Simulation summary

| crystal | space group | system | theory | remark | result |
|---|---|---|---|---|---|
| VPtS4 | P2/m, #10 | at 6 gigapascals | SCAN | - | mean density of states in a window of roughly ±0.2 eV centred on E_F 0.432 states/eV per atom; spin polarization near the Fermi level 57.85 %; largest single-site spin moment (m_max) 1.342 μ_B |
| Sn3Si5 | P3m1, #156 | - | r²SCAN+rVV10 | - | mean density of states in a window of roughly ±0.2 eV centred on E_F 0.051 states/eV per atom |
| AlBP2 | P-3m1, #164 | at 1 gigapascals | DFT (LDA) | - | mean density of states in a window of roughly ±0.2 eV centred on E_F 0.294 states/eV per atom |
| KNaPbN2 | P-4m2, #115 | [110] axis strained uniaxially by +1.5% | rev-vdW-DF2 | doubtful | mean density of states in a window of roughly ±0.2 eV centred on E_F 0.191 states/eV per atom |
| rock-salt SnSb | Fm-3m, #225 | biaxial ε_∥ = +2%, (001) plane | DFT (r2SCAN) | - | mean density of states in a window of roughly ±0.2 eV centred on E_F 0.430 states/eV per atom; mean Fermi velocity ⟨v_F⟩ 13.44 10⁵ m/s; ΔE vs. the undeformed cell 10.30 meV per atom; half-trace of the in-plane stress tensor (compression negative) 2.716 GPa |
| Hf2Cd | I4/mmm, #139 | - | rVV10 | - | mean density of states in a window of roughly ±0.2 eV centred on E_F 0.677 states/eV per atom; mean Fermi velocity ⟨v_F⟩ 3.450 10⁵ m/s |
| InAlSe2Te | Cm, #8 | - | r²SCAN+rVV10 | - | mean density of states in a window of roughly ±0.2 eV centred on E_F 0.085 states/eV per atom |
| NbSnTe4 | - | 2D sheet | DFT-PBEsol | - | mean density of states in a window of roughly ±0.2 eV centred on E_F 0.302 states/eV per atom |
| Ge2Al2Se5 | P-3m1, #164 | - | DFT (LDA) | doubtful | mean density of states in a window of roughly ±0.2 eV centred on E_F 0.044 states/eV per atom |
| Si5Ge4Sn | R3m | -1.6% biaxial strain in the (0001) plane | rev-vdW-DF2 | - | mean density of states in a window of roughly ±0.2 eV centred on E_F 0.098 states/eV per atom |
| TaWRu6 | P4/mmm, #123 | - | TPSS | - | mean density of states in a window of roughly ±0.2 eV centred on E_F 1.035 states/eV per atom |
| MgCuPBr | P4/mmm, #123 | - | PBEsol+D3(BJ) | - | mean density of states in a window of roughly ±0.2 eV centred on E_F 0.615 states/eV per atom; mean Fermi velocity ⟨v_F⟩ 4.182 10⁵ m/s |
| SrCaNbZrO6 | F-43m, #216 | - | DFT-PBE | - | mean density of states in a window of roughly ±0.2 eV centred on E_F 0.208 states/eV per atom |
| LaAu | Cmcm, #63 | at 2 gigapascals | DFT (r2SCAN) | - | mean density of states in a window of roughly ±0.2 eV centred on E_F 0.646 states/eV per atom; mean Fermi velocity ⟨v_F⟩ 4.888 10⁵ m/s |
| LiPbGe | P63/mmc | - | DFT (LDA) | doubtful | mean density of states in a window of roughly ±0.2 eV centred on E_F 0.392 states/eV per atom |
| YHf2Ta | Pmm2, #25 | - | optB88-vdW | - | mean density of states in a window of roughly ±0.2 eV centred on E_F 0.991 states/eV per atom; mean Fermi velocity ⟨v_F⟩ 2.733 10⁵ m/s |